Relaxed structures from a DFT study of these cases:
- an O vacancy with added 2 F near the interface of SiO2 on Si(001) (model 3)
- an O vacancy near the interface of SiO2 on Si(001) (model 3)

They can include metastable forms and reference structures, such as a clean host or a free molecule. Learned potentials proposed many of the starting structures, and made any amorphous part.

A periodic cell (F2H6O68Si133, charge +2), relaxed in r2SCAN:
209
Lattice="10.8886 0 0 0 10.8886 0 0.5359 0.1607 30.0152" pbc="T T T"
O 8.333 2.703 0.241
O 2.815 8.199 0.15
Si 4.401 4.103 0.582
Si 1.66 7.102 0.564
Si 3.937 9.323 0.596
Si 1.285 1.278 0.667
Si 7.255 1.561 0.731
Si 7.446 7.373 0.727
Si 9.136 9.098 0.698
Si 9.45 3.779 0.798
Si 2.829 5.413 1.835
Si 8.321 5.523 1.948
Si 0.087 8.213 1.949
Si 5.584 8.21 1.927
Si 2.831 0.044 1.953
Si 5.673 2.77 2.034
Si 8.309 10.842 2.082
Si 0.068 2.622 2.153
Si 4.223 6.77 3.235
Si 4.231 1.389 3.304
Si 1.496 4.095 3.3
Si 9.713 6.795 3.35
Si 1.457 9.574 3.311
Si 6.98 4.166 3.364
Si 6.847 9.568 3.388
Si 9.638 1.279 3.482
Si 2.854 8.163 4.631
Si 2.862 2.744 4.688
Si 0.164 5.442 4.725
Si 5.563 5.48 4.715
Si 8.285 8.171 4.689
Si 5.536 0.049 4.756
Si 8.293 2.748 4.75
Si 0.148 10.851 4.805
Si 1.517 6.825 6.048
Si 4.179 9.528 6.047
Si 1.506 1.38 6.074
Si 6.92 1.399 6.094
Si 4.218 4.103 6.059
Si 9.684 4.087 6.081
Si 6.933 6.828 6.071
Si 9.638 9.502 6.095
Si 8.302 5.449 7.437
Si 2.861 5.469 7.442
Si 0.139 8.155 7.449
Si 5.559 8.194 7.439
Si 2.846 10.894 7.449
Si 0.141 2.725 7.464
Si 5.57 2.758 7.464
Si 8.291 10.906 7.451
Si 4.206 1.383 8.786
Si 9.656 1.367 8.819
Si 1.512 4.092 8.792
Si 6.951 4.103 8.817
Si 4.214 6.829 8.808
Si 9.668 6.794 8.795
Si 1.48 9.537 8.805
Si 6.915 9.558 8.797
Si 8.282 8.164 10.132
Si 2.876 2.749 10.182
Si 8.295 2.727 10.21
Si 11.031 5.429 10.167
Si 5.581 5.467 10.18
Si 2.851 8.197 10.194
Si 5.56 10.938 10.172
Si 11.022 10.897 10.194
Si 1.526 1.381 11.524
Si 9.693 4.077 11.546
Si 1.509 6.777 11.515
Si 6.933 6.832 11.526
Si 9.618 9.517 11.49
Si 4.212 9.593 11.536
Si 6.878 1.406 11.571
Si 4.251 4.097 11.554
Si 10.959 8.104 12.818
Si 11.083 2.724 12.921
Si 8.275 5.425 12.873
Si 2.913 5.466 12.919
Si 5.585 8.237 12.883
Si 8.22 10.851 12.85
Si 2.889 0.081 12.95
Si 5.56 2.78 13.031
Si 9.603 1.326 14.106
Si 1.46 9.479 14.062
Si 9.59 6.785 14.223
Si 1.596 4.089 14.285
Si 4.266 6.894 14.256
Si 6.895 9.553 14.324
Si 4.204 1.433 14.45
Si 6.971 4.165 14.372
Si 10.935 10.747 15.375
Si 10.976 5.414 15.501
Si 2.812 8.263 15.505
Si 8.363 2.662 15.596
Si 8.276 8.134 15.635
Si 5.753 5.764 15.706
Si 5.606 10.949 15.783
Si 3.069 3.013 15.887
O 1.085 0.906 16.091
Si 1.548 6.731 16.73
Si 10.115 3.666 16.78
Si 4.025 9.635 16.938
Si 9.508 9.641 16.865
Si 4.632 4.303 17.038
Si 7.385 1.086 17.067
F 2.65 5.611 17.058
Si 0.8 2.002 17.258
O 2.306 2.62 17.325
Si 6.963 7.081 17.289
O 8.424 10.756 17.314
O 5.844 3.285 17.467
H 3.118 10.537 17.704
H 9.791 4.089 18.15
O 1.075 7.231 18.187
O 10.023 8.963 18.254
Si 5.428 8.509 18.402
O 11.121 1.182 18.525
F 4.263 4.823 18.508
O 7.327 1.714 18.586
Si 6.67 3.168 18.87
O 7.736 4.384 19.02
O 9.606 6.421 19.005
Si 10.645 7.668 19.008
Si 8.043 5.977 19.183
O 6.059 9.791 19.228
O 4.78 7.514 19.528
Si 10.909 1.224 20.134
O 5.751 3.162 20.17
O 9.339 1.168 20.546
O 11.107 8.114 20.481
O 4.708 0.794 20.64
O 0.668 2.612 20.603
O 7.704 6.365 20.725
Si 5.682 10.398 20.699
O 0.72 10.772 20.737
O 3.242 2.94 20.955
Si 4.718 2.347 21.109
Si 4.554 7.679 21.134
O 1.59 4.97 21.351
Si 10.969 9.439 21.409
O 7.048 10.87 21.396
Si 1.777 3.349 21.512
O 3.027 7.277 21.464
O 4.908 9.22 21.508
Si 8.612 0.213 21.644
O 9.376 9.675 21.623
O 5.504 6.703 21.993
Si 6.997 6.125 22.172
Si 2.321 6.073 22.283
O 5.266 2.517 22.624
O 6.988 4.555 22.587
O 0.808 9.186 22.818
O 1.502 2.824 23.012
O 8.789 0.895 23.088
O 3.464 5.24 23.072
O 1.337 6.685 23.404
O 7.701 6.96 23.366
Si 6.209 3.477 23.525
H 1.954 3.229 23.759
Si 0.668 8.047 23.954
O 10.018 7.733 24.241
O 7.207 2.541 24.384
Si 8.083 1.186 24.499
O 5.319 4.302 24.602
Si 3.919 5.095 24.603
Si 8.585 7.209 24.694
O 7.162 10.794 24.922
O 2.738 4.196 25.274
O 4.065 6.537 25.309
O 1.347 8.562 25.311
O 8.725 5.801 25.507
O 9.28 1.426 25.562
O 7.961 8.351 25.671
O 5.437 8.808 25.702
H 2.828 10.561 25.826
Si 6.88 9.534 25.903
O 0.752 2.674 26.132
Si 4.546 7.635 26.395
Si 2.153 9.406 26.423
Si 10.155 2.23 26.638
Si 2.032 3.554 26.57
O 9.376 3.611 27.006
Si 8.976 5.186 26.978
O 3.258 8.372 27.053
O 3.119 2.607 27.304
O 5.304 4.141 27.396
O 6.927 10.149 27.417
O 5.407 6.824 27.521
O 1.634 4.764 27.563
O 1.127 9.95 27.565
O 5.384 1.439 27.716
O 10.185 6.038 27.685
O 7.617 5.355 27.835
O 10.378 1.197 27.885
Si 4.57 2.81 27.971
Si 6.03 5.437 28.069
Si 6.157 0.22 28.455
Si 0.588 5.525 28.516
Si 11.034 10.759 28.551
O 9.911 9.735 29.15
O 1.392 6.723 29.26
H 7.684 7.296 29.315
O 5.096 10.201 29.29
O 7.219 0.914 29.462
O 4.406 3.1 29.57
O 10.929 4.462 29.605
H 2.332 2.36 29.667
O 5.766 5.349 29.685
O 0.934 0.306 29.905

A periodic cell (F2H6O68Si133, charge +1, net moment 1 μB), relaxed in r2SCAN:
209
Lattice="10.8886 0 0 0 10.8886 0 0.5359 0.1607 30.0152" pbc="T T T"
O 2.813 8.19 0.148
O 8.326 2.701 0.242
Si 4.397 4.103 0.613
Si 1.656 7.098 0.583
Si 3.934 9.312 0.608
Si 1.284 1.275 0.69
Si 7.449 7.369 0.742
Si 9.135 9.092 0.718
Si 7.251 1.56 0.752
Si 9.443 3.772 0.814
Si 2.82 5.408 1.84
Si 5.581 8.203 1.929
Si 2.833 0.034 1.956
Si 5.675 2.768 2.045
Si 8.324 5.517 1.953
Si 0.088 8.207 1.956
Si 8.303 10.838 2.085
Si 0.058 2.615 2.162
Si 4.223 6.76 3.243
Si 4.231 1.381 3.311
Si 1.493 4.085 3.308
Si 1.458 9.566 3.324
Si 6.986 4.161 3.376
Si 9.716 6.787 3.359
Si 6.844 9.56 3.392
Si 9.636 1.266 3.494
Si 2.856 8.152 4.627
Si 2.86 2.734 4.684
Si 8.296 2.737 4.748
Si 0.165 5.431 4.727
Si 5.564 5.469 4.711
Si 8.283 8.163 4.684
Si 5.535 0.038 4.754
Si 0.149 10.843 4.805
Si 1.523 6.812 6.049
Si 4.179 9.515 6.048
Si 1.507 1.371 6.076
Si 6.921 1.389 6.091
Si 4.219 4.09 6.056
Si 9.685 4.073 6.084
Si 6.933 6.819 6.07
Si 9.636 9.492 6.094
Si 5.569 2.743 7.448
Si 8.302 5.437 7.425
Si 2.872 5.454 7.432
Si 0.138 8.142 7.431
Si 5.562 8.183 7.431
Si 2.844 10.88 7.437
Si 8.29 10.897 7.44
Si 0.143 2.713 7.459
Si 4.209 1.365 8.774
Si 9.653 1.356 8.816
Si 1.522 4.077 8.784
Si 6.947 4.088 8.802
Si 4.222 6.814 8.807
Si 9.673 6.78 8.781
Si 1.476 9.521 8.793
Si 6.917 9.549 8.79
Si 11.046 5.421 10.14
Si 8.291 8.154 10.107
Si 2.879 2.723 10.16
Si 8.289 2.722 10.19
Si 5.594 5.45 10.168
Si 2.845 8.178 10.171
Si 5.554 10.921 10.155
Si 11.016 10.875 10.175
Si 1.526 1.348 11.502
Si 6.874 1.392 11.549
Si 4.251 4.076 11.529
Si 9.701 4.078 11.511
Si 1.504 6.771 11.513
Si 6.962 6.818 11.508
Si 9.622 9.492 11.486
Si 4.2 9.569 11.516
Si 10.963 8.093 12.834
Si 5.583 8.204 12.831
Si 8.211 10.829 12.816
Si 11.063 2.696 12.856
Si 2.91 5.441 12.887
Si 8.356 5.466 12.858
Si 2.86 10.916 12.933
Si 5.561 2.77 12.996
Si 9.621 1.284 14.061
Si 1.447 9.436 14.123
Si 1.531 4.082 14.22
Si 4.277 6.863 14.218
Si 7.043 4.177 14.272
Si 9.641 6.804 14.312
Si 6.883 9.514 14.272
Si 4.166 1.393 14.387
Si 10.902 10.737 15.405
Si 8.402 2.651 15.505
Si 2.831 8.176 15.519
Si 11.051 5.395 15.579
Si 5.823 5.776 15.626
Si 8.257 8.184 15.666
Si 5.589 10.897 15.694
Si 2.938 2.974 15.77
O 1.049 0.916 16.103
F 5.722 2.839 16.197
Si 4.739 4.084 16.668
Si 10.077 3.651 16.782
Si 1.68 6.639 16.859
Si 4.013 9.622 16.899
Si 9.406 9.75 16.932
Si 7.285 1.161 16.964
Si 0.77 2.014 17.269
O 2.263 2.668 17.275
Si 6.916 7.111 17.294
O 8.365 10.905 17.44
F 2.83 5.664 17.45
H 3.085 10.551 17.606
H 9.646 4.056 18.129
O 1.018 7.295 18.18
O 6.865 1.964 18.334
O 5.076 4.017 18.259
O 9.93 9.014 18.298
Si 5.368 8.524 18.411
O 11.16 1.18 18.557
Si 6.377 3.361 18.996
O 7.603 4.432 19.014
O 9.559 6.438 18.992
Si 10.581 7.703 19.001
Si 7.989 6.009 19.188
O 5.969 9.809 19.261
O 4.742 7.502 19.538
Si 10.91 1.214 20.155
O 9.325 1.156 20.525
O 5.883 3.069 20.484
O 11.04 8.121 20.49
O 0.678 2.586 20.661
O 4.661 0.76 20.818
O 7.711 6.347 20.763
Si 5.65 10.374 20.757
O 0.707 10.761 20.77
O 3.268 2.94 21.043
Si 4.541 7.641 21.15
Si 4.718 2.307 21.299
O 1.587 4.943 21.398
Si 10.947 9.432 21.44
O 7.043 10.849 21.393
O 3.012 7.251 21.492
Si 1.783 3.325 21.571
O 4.922 9.165 21.563
Si 8.595 0.238 21.657
O 9.371 9.708 21.708
O 5.484 6.635 21.982
Si 6.986 6.096 22.2
Si 2.315 6.051 22.324
O 6.981 4.535 22.658
O 5.192 2.498 22.84
O 0.816 9.153 22.83
O 8.729 0.986 23.074
O 1.5 2.805 23.072
O 3.464 5.229 23.116
O 1.327 6.66 23.442
O 7.661 6.96 23.392
Si 6.2 3.492 23.637
H 1.963 3.205 23.816
Si 0.655 8.026 23.976
O 9.998 7.721 24.231
Si 8.08 1.205 24.527
O 7.205 2.567 24.501
O 5.341 4.38 24.687
Si 3.91 5.116 24.653
Si 8.567 7.205 24.707
O 7.176 10.792 24.923
O 2.745 4.19 25.311
O 4.014 6.573 25.334
O 1.319 8.541 25.34
O 8.716 5.798 25.518
O 9.307 1.408 25.561
O 7.961 8.354 25.686
O 5.437 8.814 25.718
H 2.79 10.558 25.796
Si 6.882 9.54 25.918
O 0.75 2.677 26.159
Si 4.534 7.655 26.421
Si 2.131 9.413 26.431
Si 2.03 3.553 26.606
Si 10.152 2.226 26.657
O 9.356 3.602 27.003
Si 8.963 5.179 26.99
O 3.254 8.408 27.072
O 3.11 2.6 27.337
O 5.285 4.139 27.422
O 6.931 10.164 27.423
O 5.392 6.823 27.53
O 1.631 4.773 27.582
O 1.11 9.969 27.565
O 5.375 1.435 27.731
O 10.175 6.025 27.694
O 7.599 5.353 27.837
O 10.361 1.2 27.905
Si 4.563 2.804 28.004
Si 6.015 5.436 28.09
Si 6.152 0.219 28.475
Si 0.577 5.524 28.539
Si 11.023 10.762 28.574
O 9.908 9.729 29.163
O 1.375 6.725 29.276
H 7.693 7.293 29.327
O 5.096 10.186 29.293
O 7.212 0.916 29.475
O 4.408 3.093 29.598
O 10.921 4.448 29.611
H 2.329 2.357 29.688
O 5.757 5.35 29.701
O 0.933 0.307 29.914

A periodic cell (F2H6O68Si133), relaxed in r2SCAN:
209
Lattice="10.8886 0 0 0 10.8886 0 0.5359 0.1607 30.0152" pbc="T T T"
O 2.817 8.208 0.139
O 8.326 2.722 0.233
Si 4.412 4.104 0.628
Si 1.661 7.113 0.581
Si 3.936 9.327 0.624
Si 1.303 1.296 0.696
Si 9.157 9.109 0.75
Si 7.264 1.571 0.758
Si 9.437 3.795 0.821
Si 7.465 7.395 0.765
Si 2.832 5.428 1.824
Si 5.592 8.233 1.936
Si 2.851 0.062 1.961
Si 5.701 2.786 2.049
Si 8.341 5.541 1.965
Si 0.113 8.226 1.962
Si 8.324 10.867 2.089
Si 0.063 2.64 2.153
Si 4.235 6.785 3.245
Si 4.252 1.414 3.321
Si 1.509 4.115 3.304
Si 1.477 9.598 3.334
Si 7.004 4.187 3.39
Si 9.737 6.816 3.37
Si 6.862 9.595 3.399
Si 9.655 1.297 3.507
Si 2.882 8.193 4.62
Si 2.893 2.785 4.677
Si 8.327 2.776 4.75
Si 0.197 5.47 4.725
Si 5.583 5.503 4.705
Si 8.31 8.205 4.679
Si 5.566 0.08 4.756
Si 0.178 10.887 4.805
Si 4.206 9.56 6.048
Si 1.545 1.427 6.068
Si 6.952 1.435 6.101
Si 4.246 4.141 6.075
Si 9.718 4.118 6.087
Si 1.551 6.864 6.052
Si 6.955 6.86 6.06
Si 9.663 9.538 6.099
Si 2.885 0.061 7.419
Si 8.33 0.061 7.442
Si 0.194 2.77 7.446
Si 2.905 5.527 7.435
Si 8.334 5.493 7.406
Si 0.17 8.199 7.43
Si 5.599 8.233 7.413
Si 5.614 2.799 7.452
Si 4.251 1.425 8.779
Si 9.714 1.414 8.807
Si 7.005 4.147 8.807
Si 1.552 4.152 8.785
Si 9.691 6.84 8.776
Si 4.261 6.895 8.817
Si 1.513 9.606 8.774
Si 6.951 9.591 8.785
Si 5.607 0.083 10.14
Si 2.931 2.812 10.141
Si 5.653 5.525 10.148
Si 11.055 5.488 10.128
Si 8.328 8.217 10.114
Si 11.067 0.055 10.176
Si 8.382 2.79 10.179
Si 2.888 8.3 10.153
Si 1.504 6.897 11.437
Si 6.986 1.418 11.496
Si 1.571 1.457 11.488
Si 4.317 4.162 11.51
Si 7.005 6.875 11.527
Si 9.666 9.561 11.492
Si 4.239 9.68 11.547
Si 9.76 4.144 11.565
Si 2.929 5.602 12.749
Si 10.994 8.17 12.838
Si 5.615 8.272 12.824
Si 2.923 0.218 12.941
Si 0.279 2.784 12.91
Si 5.708 2.813 12.888
Si 8.379 5.51 12.905
Si 8.3 10.906 12.85
Si 9.69 1.389 14.137
Si 1.466 9.613 14.05
Si 1.711 4.242 14.18
Si 4.254 6.937 14.162
Si 7.056 4.168 14.304
Si 9.688 6.833 14.34
Si 6.922 9.569 14.258
Si 4.332 1.617 14.367
Si 2.826 8.361 15.415
Si 3.597 3.631 15.521
Si 5.421 5.389 15.524
Si 10.942 10.793 15.455
Si 5.608 0.1 15.647
Si 8.483 2.749 15.614
Si 0.287 5.434 15.584
Si 8.147 8.089 15.671
O 1.15 0.863 16.249
Si 1.712 6.847 16.789
Si 7.305 1.161 16.914
Si 10.308 3.661 16.863
Si 4.041 9.706 16.873
Si 9.355 9.684 16.906
Si 6.664 6.889 17.184
F 3.126 6.212 17.254
O 8.33 10.866 17.379
Si 0.899 1.883 17.478
H 3.145 10.617 17.629
Si 3.273 3.476 17.822
O 2.391 2.132 18.11
H 9.86 4.099 18.201
O 0.951 7.279 18.155
O 6.782 1.852 18.295
O 4.814 3.573 18.311
O 9.866 8.984 18.299
Si 5.287 8.442 18.367
O 10.888 1.085 18.569
F 2.443 4.501 18.719
O 7.39 4.349 18.872
O 9.406 6.396 18.852
Si 10.474 7.625 18.947
Si 6.245 3.202 18.981
Si 7.841 5.92 19.078
O 5.962 9.653 19.29
O 4.591 7.444 19.484
Si 10.795 1.069 20.179
O 5.897 2.928 20.519
O 10.888 7.959 20.474
O 9.225 1.03 20.6
O 0.652 2.389 20.713
O 7.647 6.198 20.687
O 0.602 10.591 20.722
O 4.64 0.645 20.827
Si 5.597 10.23 20.772
O 3.261 2.831 21.06
Si 4.433 7.529 21.1
Si 4.71 2.184 21.331
Si 10.861 9.273 21.423
O 1.507 4.761 21.5
O 2.92 7.093 21.464
O 6.97 10.676 21.479
Si 1.759 3.147 21.609
O 4.799 9.048 21.551
Si 8.52 10.983 21.726
O 9.304 9.57 21.771
O 5.426 6.537 21.892
Si 6.928 6.005 22.137
Si 2.26 5.911 22.351
O 6.921 4.457 22.636
O 0.794 9.002 22.78
O 5.176 2.39 22.871
O 8.692 0.868 23.123
O 1.548 2.586 23.109
O 3.459 5.144 23.122
O 7.603 6.881 23.33
O 1.302 6.541 23.486
Si 6.175 3.419 23.643
H 1.968 3.039 23.848
Si 0.61 7.921 23.965
O 9.942 7.633 24.176
O 7.211 2.531 24.505
Si 8.064 1.159 24.569
O 5.32 4.302 24.696
Si 3.901 5.06 24.662
Si 8.502 7.141 24.654
O 7.134 10.774 24.979
O 2.726 4.16 25.329
O 4.031 6.529 25.313
O 1.235 8.478 25.332
O 8.662 5.751 25.49
O 9.307 1.382 25.579
O 7.905 8.305 25.625
O 5.395 8.8 25.747
H 2.751 10.469 25.727
Si 6.852 9.499 25.943
O 0.747 2.665 26.197
Si 4.503 7.615 26.421
Si 2.078 9.354 26.402
Si 2.034 3.534 26.643
Si 10.143 2.212 26.679
O 9.334 3.586 26.996
Si 8.957 5.168 26.974
O 3.192 8.338 27.042
O 3.132 2.585 27.352
O 5.31 4.122 27.424
O 5.37 6.799 27.531
O 1.085 9.96 27.531
O 6.935 10.109 27.452
O 1.653 4.762 27.613
O 10.198 6.012 27.627
O 5.405 1.421 27.723
O 7.609 5.372 27.838
O 10.35 1.19 27.925
Si 4.59 2.787 28.016
Si 6.023 5.427 28.099
Si 6.17 0.205 28.49
Si 0.577 5.537 28.533
Si 11.037 10.757 28.581
O 9.933 9.73 29.185
O 1.362 6.747 29.268
H 7.719 7.317 29.346
O 5.092 10.196 29.299
O 7.231 0.91 29.479
O 4.445 3.081 29.606
O 10.888 4.476 29.595
H 2.341 2.396 29.705
O 5.77 5.348 29.704
O 0.994 0.316 29.882

A periodic cell (F2H6O68Si133, charge +1, net moment 1 μB), relaxed in r2SCAN:
209
Lattice="10.8886 0 0 0 10.8886 0 0.5359 0.1607 30.0152" pbc="T T T"
O 2.801 8.201 0.145
O 8.308 2.714 0.23
Si 4.381 4.115 0.621
Si 1.648 7.108 0.596
Si 3.92 9.323 0.615
Si 1.275 1.291 0.705
Si 9.126 9.107 0.729
Si 7.236 1.573 0.758
Si 9.425 3.782 0.813
Si 7.436 7.387 0.751
Si 2.805 5.419 1.842
Si 8.309 5.527 1.946
Si 5.563 8.217 1.931
Si 2.82 0.043 1.958
Si 5.66 2.779 2.042
Si 0.076 8.216 1.955
Si 8.285 10.853 2.083
Si 10.918 2.626 2.162
Si 4.212 1.394 3.317
Si 1.468 4.095 3.31
Si 4.206 6.773 3.253
Si 1.441 9.579 3.332
Si 6.968 4.176 3.382
Si 9.696 6.798 3.36
Si 6.824 9.575 3.396
Si 9.614 1.277 3.506
Si 2.834 8.164 4.623
Si 2.833 2.743 4.677
Si 8.273 2.749 4.745
Si 0.14 5.441 4.722
Si 5.542 5.479 4.711
Si 8.261 8.174 4.675
Si 5.513 0.049 4.753
Si 0.129 10.857 4.803
Si 1.495 6.826 6.048
Si 1.483 1.385 6.086
Si 6.894 1.404 6.096
Si 4.183 4.101 6.054
Si 9.657 4.088 6.09
Si 6.912 6.835 6.073
Si 4.155 9.527 6.054
Si 9.612 9.504 6.09
Si 5.529 2.755 7.435
Si 2.834 5.464 7.421
Si 8.274 5.453 7.424
Si 5.54 8.196 7.43
Si 10.994 8.153 7.42
Si 2.817 10.89 7.436
Si 8.266 10.905 7.429
Si 11.003 2.729 7.458
Si 4.176 1.381 8.779
Si 9.62 1.367 8.812
Si 1.479 4.102 8.795
Si 6.897 4.106 8.79
Si 4.191 6.817 8.796
Si 9.643 6.803 8.787
Si 1.448 9.523 8.79
Si 6.897 9.564 8.797
Si 5.535 0.056 10.148
Si 8.26 8.166 10.12
Si 2.845 2.747 10.153
Si 8.227 2.731 10.156
Si 11.002 5.448 10.151
Si 5.553 5.463 10.167
Si 2.818 8.169 10.154
Si 10.986 10.879 10.157
Si 1.484 1.368 11.482
Si 4.211 4.093 11.546
Si 9.595 4.106 11.477
Si 1.486 6.781 11.533
Si 6.91 6.831 11.521
Si 9.596 9.514 11.493
Si 4.192 9.56 11.479
Si 6.84 1.419 11.567
Si 10.95 2.713 12.765
Si 10.948 8.121 12.831
Si 5.555 8.229 12.847
Si 8.18 10.855 12.821
Si 2.874 5.433 12.924
Si 8.256 5.451 12.883
Si 2.858 10.911 12.856
Si 5.518 2.796 13.029
Si 9.55 1.351 14.068
Si 1.418 4.018 14.147
Si 1.46 9.489 14.094
Si 4.249 6.896 14.246
Si 9.615 6.787 14.258
Si 6.882 9.544 14.295
Si 4.201 1.306 14.36
Si 6.941 4.195 14.391
Si 10.972 10.875 15.323
Si 11.018 5.395 15.532
Si 2.8 8.222 15.522
Si 2.533 2.476 15.567
Si 8.341 2.69 15.583
Si 8.364 8.251 15.613
Si 5.862 5.934 15.712
F 3.809 3.926 15.845
Si 5.6 10.91 15.774
O 1.129 1.193 15.971
Si 10.037 3.731 16.83
Si 1.647 6.638 16.753
Si 3.998 9.621 16.94
Si 9.585 9.772 16.869
Si 7.37 1.11 17.043
Si 4.605 4.679 17.088
O 2.296 2.723 17.229
Si 0.759 2.15 17.342
Si 7.044 7.253 17.299
O 8.472 10.845 17.401
O 5.446 3.493 17.741
H 3.082 10.554 17.661
H 9.673 4.141 18.191
F 3.59 5.185 18.188
O 1.137 7.121 18.231
O 10.161 8.988 18.183
Si 5.431 8.572 18.413
O 11.204 1.161 18.524
O 7.169 1.84 18.504
Si 6.549 3.272 18.916
O 7.615 4.494 18.951
O 9.607 6.474 19.005
Si 10.706 7.674 18.977
Si 8.032 6.066 19.181
O 6.027 9.872 19.237
O 4.86 7.527 19.549
Si 10.94 1.235 20.14
O 5.79 3.22 20.313
O 9.361 1.191 20.52
O 11.13 8.148 20.457
O 0.697 2.638 20.576
O 4.705 0.841 20.707
Si 5.679 10.445 20.723
O 7.731 6.369 20.751
O 0.741 10.795 20.759
O 3.253 2.985 20.987
Si 4.721 2.385 21.199
Si 4.594 7.699 21.152
O 1.599 5.002 21.364
Si 10.975 9.451 21.407
O 7.063 10.916 21.384
Si 1.777 3.383 21.525
O 3.065 7.285 21.46
O 4.926 9.248 21.523
Si 8.626 0.249 21.638
O 9.383 9.706 21.603
O 5.538 6.73 22.021
Si 7.028 6.142 22.205
Si 2.348 6.097 22.299
O 6.997 4.574 22.629
O 5.241 2.544 22.718
O 0.799 9.197 22.819
O 1.472 2.842 23.01
O 8.793 0.938 23.077
O 3.481 5.253 23.089
O 1.363 6.719 23.407
O 7.742 6.984 23.381
Si 6.219 3.509 23.588
H 1.896 3.239 23.779
Si 0.688 8.071 23.976
O 10.048 7.739 24.283
O 7.223 2.558 24.416
Si 8.099 1.199 24.509
O 5.333 4.351 24.647
Si 3.914 5.116 24.635
Si 8.605 7.225 24.731
O 7.18 10.799 24.908
O 2.731 4.205 25.278
O 4.041 6.566 25.321
O 1.392 8.61 25.303
O 8.719 5.812 25.528
O 9.306 1.427 25.553
O 7.978 8.378 25.686
O 5.45 8.811 25.698
Si 6.884 9.554 25.918
H 2.843 10.605 25.877
O 0.751 2.69 26.135
Si 4.552 7.653 26.414
Si 2.166 9.44 26.456
Si 2.027 3.57 26.591
Si 10.16 2.235 26.654
O 9.363 3.61 26.997
Si 8.969 5.187 27.004
O 3.272 8.401 27.069
O 3.113 2.621 27.313
O 5.288 4.151 27.409
O 6.916 10.183 27.415
O 5.414 6.828 27.518
O 1.623 4.787 27.565
O 1.108 9.956 27.57
O 5.364 1.446 27.728
O 10.179 6.038 27.696
O 7.604 5.349 27.845
O 10.376 1.199 27.887
Si 4.559 2.82 28.001
Si 6.019 5.439 28.097
Si 6.139 0.232 28.482
Si 0.578 5.529 28.547
Si 11.026 10.764 28.579
O 9.904 9.744 29.169
O 1.377 6.726 29.28
H 7.678 7.317 29.334
O 5.082 10.193 29.29
O 7.2 0.927 29.476
O 4.394 3.114 29.588
O 10.912 4.445 29.603
H 2.321 2.382 29.711
O 5.746 5.359 29.701
O 0.943 0.321 29.906
